periclase (MgO), Na substituting for Mg neighboring N substituting for O, Q = +1, S = 1/2, point group ~Cs / DD-PBE0 on HSE06 geometries (remark: this charge is never the stable one) / net unpaired spin on all magnesium atoms combined 0.04 electrons / net unpaired spin on all nitrogen atoms combined 0.76 electrons / net unpaired spin on all sodium atoms combined 0.00 electrons / net unpaired spin on all oxygen atoms combined 0.20 electrons